- RbBe₂F₅ (No. 157): DFT (r2SCAN) total magnetic moment per atom 0.00 μB/atom
- CaNiC (P42/mmc): DFT (r2SCAN) total magnetic moment per atom 0.00 μB/atom
- CaMn₂As₂ (No. 164): r²SCAN+rVV10 total magnetic moment per atom 0.00 μB/atom
- NaTlCl₄ (No. 88): DFT (r2SCAN) total magnetic moment per atom 0.00 μB/atom
- Tl2Se3Cl2 (P2): r²SCAN+rVV10 total magnetic moment per atom 0.00 μB/atom
- Li₂SbO(PO₄) (No. 130): DFT (r2SCAN) total magnetic moment per atom 0.00 μB/atom
- Si₃H₂S (No. 11): HSE06+D3 total magnetic moment per atom 0.00 μB/atom
- Ga3Te4Cl (P21/m): r²SCAN+rVV10 total magnetic moment per atom 0.00 μB/atom
- RhPb₂ (No. 140): r²SCAN+rVV10 total magnetic moment per atom 0.00 μB/atom
- SbI3 (R3c): r²SCAN+rVV10 total magnetic moment per atom 0.00 μB/atom
- NaMgBO₃ (No. 12): r²SCAN+rVV10 total magnetic moment per atom 0.00 μB/atom
- BaIn₃Al (No. 107): DFT (PBEsol) total magnetic moment per atom 0.00 μB/atom
- Ta2O4IBr (Amm2): r²SCAN+rVV10 total magnetic moment per atom 0.00 μB/atom
- KSnBr₂F (No. 44): r²SCAN+rVV10 total magnetic moment per atom 0.00 μB/atom
- Al2S3 (Cc): HSE06+D3 total magnetic moment per atom 0.00 μB/atom
- TaW3C4 (P-6m2): DFT (r2SCAN) total magnetic moment per atom 0.00 μB/atom
- Yb₂PdAg₂Zn₄ (No. 1): DFT (r2SCAN) total magnetic moment per atom 0.00 μB/atom
- RbSi₄(SeH)₃Se₇ (No. 1): r²SCAN+rVV10 total magnetic moment per atom 0.00 μB/atom
- TlGeI₂Cl (No. 9): r²SCAN+rVV10 total magnetic moment per atom 0.00 μB/atom
- MoOsB2C (P63mc): DFT (PBE) total magnetic moment per atom 0.00 μB/atom
- Pt₂SeBr₂ (No. 119): DFT (r2SCAN) total magnetic moment per atom 0.00 μB/atom
- BaHg₂In₆ (No. 123): DFT (PBEsol) total magnetic moment per atom 0.00 μB/atom
- Rb₂Ca₂SbAs (No. 99): r²SCAN+rVV10 total magnetic moment per atom 0.00 μB/atom
- RhPdBe2 (Cmmm): DFT (r2SCAN) total magnetic moment per atom 0.00 μB/atom